Compound; Symmetry; Case; Method; Frequency below which phonons contribute 50% of κL [cm-1]; Frequency below which phonons contribute 90% of κL [cm-1]
SnMoO4; I41md; at 600 K; r²SCAN; 90; 209
Ca2TiSnSi2O10; P-1; at 300 K; r²SCAN; 95; 347
TiPN3; Amm2; at 300 K; r²SCAN; 151; 400
AuGeP; C2; at 600 K; r²SCAN; 48; 82
Sc2SiS; R-3m, no. 166; temp. 300 K; r²SCAN; 133; 217
InSbS; C2/m, no. 12; temp. 600 K; r2SCAN+rVV10; 34; 81
kyanite-type Al2GeO5; -; temp. 600 K; r²SCAN; 96; 202
NaScCl4; Pbcn, no. 60; temp. 300 K; r2SCAN+rVV10; 39; 161
Sr2CaRhO6; P21/c, no. 14; temp. 600 K; r²SCAN; 53; 246
La2Zr2O7; Fd-3m, no. 227; temp. 300 K; r²SCAN; 51; 252
Ga3PSe3; Pmn21, no. 31; temp. 300 K; r²SCAN; 47; 101
GdP5; P21/m, no. 11; temp. 600 K; r²SCAN; 51; 133